DFT results

Calculations on RbLiBeCl4 in I-4 with DFT-PBE yield a total magnetic moment per atom of 0.00 Bohr magnetons per atom.
Calculations on NaGdO2 in I41/amd with DFT-r2SCAN yield a total magnetic moment per atom of 0.00 Bohr magnetons per atom.
With r²SCAN+D4, we obtain for GaTe2S4Cl3 in P-1 a total magnetic moment per atom of 0.00 Bohr magnetons per atom.
Calculations on RbScS2 in R-3m with DFT-PBE yield a total magnetic moment per atom of 0.00 Bohr magnetons per atom.
With DFT-r2SCAN, we obtain for Mn3Cr2O8 in R-3m a total magnetic moment per atom of 1.31 Bohr magnetons per atom.
With DFT-r2SCAN, we obtain for EuB4O7 in Pmn21 (remark: the magnetic order is undecided) a total magnetic moment per atom of 0.58 Bohr magnetons per atom.
With DFT-r2SCAN, we obtain for Ag4O3 in C2/m a total magnetic moment per atom of 0.00 Bohr magnetons per atom.
Calculations on WMo2Re5 in Cmmm with DFT-PBE yield a total magnetic moment per atom of 0.00 Bohr magnetons per atom.
Calculations on LaRuRhGa3 in P-6m2 with DFT-r2SCAN yield a total magnetic moment per atom of 0.00 Bohr magnetons per atom.
Calculations on AgBi2O2I3 in C2221 with r²SCAN+rVV10 yield a total magnetic moment per atom of 0.00 Bohr magnetons per atom.
With DFT-PBE, we obtain for SiH in P-3m1 a total magnetic moment per atom of 0.00 Bohr magnetons per atom.
Calculations on orthorhombic PrFeO3 with DFT-HSE06 (remark: 4f moments left out) yield a total magnetic moment per atom of 0.00 Bohr magnetons per atom.
Calculations on Th2OsSi3 in Fmmm with DFT-r2SCAN yield a total magnetic moment per atom of 0.00 Bohr magnetons per atom.
With DFT-r2SCAN, we obtain for K4CuO4 in Cm a total magnetic moment per atom of 0.11 Bohr magnetons per atom.
Calculations on KCu3O2 in R3m with DFT-r2SCAN yield a total magnetic moment per atom of 0.00 Bohr magnetons per atom.
With DFT-r2SCAN, we obtain for ReF4 in C2/m a total magnetic moment per atom of 0.00 Bohr magnetons per atom.
Calculations on ScMgMn2Ni8 in P-4m2 with DFT-r2SCAN yield a total magnetic moment per atom of 1.00 Bohr magnetons per atom.
With DFT-r2SCAN, we obtain for NbFeSb in P63mc a total magnetic moment per atom of 0.00 Bohr magnetons per atom.
Calculations on VCrPt6 in Fm-3m with DFT-PBE yield a total magnetic moment per atom of 0.49 Bohr magnetons per atom.
Calculations on Ca2PN3 in Cmce with r²SCAN+rVV10 yield a total magnetic moment per atom of 0.00 Bohr magnetons per atom.
With r²SCAN+U, we obtain for LiCrO2 in Fd-3m a total magnetic moment per atom of 0.00 Bohr magnetons per atom.
With r²SCANh, we obtain for Li2BaS2 in I4/mmm a total magnetic moment per atom of 0.00 Bohr magnetons per atom.
Calculations on MgCl2·2H2O in C2/m with r²SCAN+D3 yield a total magnetic moment per atom of 0.00 Bohr magnetons per atom.
Calculations on (P4NHS4)(NH3) in P1 with r²SCAN+D4 yield a total magnetic moment per atom of 0.00 Bohr magnetons per atom.